{"compound": "In2SbN", "space_group": "P-4m2", "method": "LDA", "remark": "doubtful: the cell and its end members may not have kept one structure", "energy relative to the composition-weighted average of InSb and InN in their F-43m forms [meV per atom]": 316.6}